At the RPBE on rescaled r²SCAN geometries level, the bound B–vacancy pair, with the vacancy on the Si site, in TaSi2 (P6222, no. 180) (B with 7 Si and 5 Ta neighbors, incl. Si vacancy formation, μ_B from B2H6 with H2 as product, μ_Si from pure Si) (remark: not checked against measurements) shows a solution energy without ZPE correction of 1.51 eV and a dissolution energy with r2SCAN zero-point correction of 1.14 eV.

At the r2SCAN meta-GGA level, Y on the Mo site in AlMo3 (Pm-3n, no. 223) (element-rich limits at μi = μi(pure element) or where a vacancy formation energy reaches zero, other compounds neglected) (remark: not checked against measurements) shows an Y impurity formation energy in the Mo-rich limit, referenced to bulk Y of 2.15 eV and an Y impurity formation energy in the Al-rich limit, referenced to bulk Y of 1.81 eV.

At the RPBE on r²SCAN geometries level, Be on the Si site in Mo3Si (Pm-3n, no. 223) (element-rich limits at μi = μi(pure element) or where a vacancy formation energy reaches zero, other compounds neglected) (remark: not checked against measurements) shows a Be impurity formation energy in the Mo-rich limit, referenced to bulk Be of -0.39 eV and a Be impurity formation energy in the Si-rich limit, referenced to bulk Be of 0.84 eV.

At the r²SCAN+rVV10 on r²SCAN geometries level, an extra nickel atom in sp² amorphous BN (charge state +1, EF at midgap, averaged over the lowest-energy site of each cell) (remark: not checked against measurements; the glass is a bond-switching model; the glass settled further in some cells) shows a solution energy referenced to bulk Ni of 1.20 eV and a dissolution energy with respect to a free Ni atom of -3.65 eV.

According to DD-PBE0 on r²SCAN geometries, an excess Ti atom in non-crystalline Ga2O3 (charge state +4, EF at midgap, averaged over the lowest-energy site of each cell) (remark: not checked against measurements; a learned potential made the glass) has a dissolution energy with respect to a free Ti atom of -12.03 eV.

According to HSE06 on r²SCAN geometries, an excess Ni atom in non-crystalline GeS2 (charge state +2, EF at midgap, averaged over the lowest-energy site of each cell) (remark: not checked against measurements; a learned potential made the glass; the guest binds to a flaw of the glass in some cells) has a dissolution energy with respect to a free Ni atom of -2.32 eV.

According to RPBE on r²SCAN geometries, Ca on the Ti site in TiN (Fm-3m, no. 225) (element-rich limits at μi = μi(pure element) or where a vacancy formation energy reaches zero, other compounds neglected) (remark: not checked against measurements) has a Ca impurity formation energy in the Ti-rich limit, referenced to bulk Ca of 1.26 eV and a Ca impurity formation energy in the N-rich limit, referenced to bulk Ca of -0.51 eV.

According to DD-PBE0 on r²SCAN geometries, an extra Rh atom in organosilicate glass (SiCOH) with one methyl group to three Si (charge state +1, EF at midgap, averaged over the lowest-energy site of each cell) (remark: not checked against measurements; the glass is a bond-switching model) has a dissolution energy with respect to a free Rh atom of -1.75 eV.

According to r²SCAN on r²SCAN+rVV10 geometries, one NO molecule in SiO2 (amorphous, Si:OH = 6:1, model formula Si36O75H6) (most stable site in a single supercell, center 3.19 Å from the nearest unperturbed host atom, shortest guest–host distance d(N–O) = 2.99 Å) (remark: not checked against measurements; the glass is a bond-switching model; the search can miss sites where the gas takes an electron or reacts) has a ΔE_sol (free gas → dissolved state, negative if exothermic) of -0.14 eV.

At the r2SCAN meta-GGA level, Os on the Ir site in IrO2 (P42/mnm, no. 136) (remark: not checked against measurements) shows a dissolution energy of Os with elemental bulk Os and Ir as reference states of -0.54 eV.

At the PBE0-D3(BJ) on r²SCAN+rVV10 geometries level, one triplet O2 molecule in amorphous-phase SnO2 (most stable site in a single supercell, center 1.28 Å from the nearest unperturbed host atom, shortest guest–host distance d(O–O) = 2.34 Å) (remark: not checked against measurements; a learned potential made the glass; bonds of the glass change; the search can miss sites where the gas takes an electron or reacts) shows a ΔE_sol (free gas → dissolved state, negative if exothermic) of 1.25 eV.

According to r2SCAN meta-GGA, Ge on the Al site in AlSc (Pm-3m, no. 221) (remark: not checked against measurements) has a dissolution energy of Ge with elemental bulk Ge and Al as reference states of -0.07 eV.

According to PBEsol on r²SCAN geometries, a Be substitutional in Ru (P63/mmc, no. 194) (remark: not checked against measurements) has a solution energy of Be relative to bulk Be of 0.54 eV.

According to PBEsol on r²SCAN geometries, Cd on N's site in VN (P-6m2) (remark: not checked against measurements; a structure wasn't relaxed in its final electronic state) has an E_sol(Cd) vs. bulk Cd and N2 of 13.26 eV.

According to RPBE on r²SCAN geometries, an interstitial Li atom in NbN (P-6m2, no. 187) (remark: not checked against measurements) has a solution energy of Li relative to bulk Li of 2.71 eV.

At the RPBE on r²SCAN geometries level, Os on the Si site in ZrSi2 (Cmcm, no. 63) (most stable of the symmetry-inequivalent sites, chemical-potential limits from the pure elements or the onset of spontaneous vacancies, other compounds neglected) (remark: not checked against measurements) shows an Os impurity formation energy in the Zr-rich limit, referenced to bulk Os of 0.39 eV and an Os impurity formation energy in the Si-rich limit, referenced to bulk Os of 1.22 eV.